monoclinic SnBi4SiO10 (#8)
functional: LAK
remark: doubtful: it includes the strain energy of another functional's geometry
ΔH_mix relative to Bi2SnO5 (Cmc21) and Bi2SiO5 (Cmc21): 4.516 meV atom⁻¹

BaSO4 (Pnma), (001) surface, 10.7 Å film
functional: r2SCAN+D3(BJ)-ATM
surface energy per unit area: 0.50 J/m^2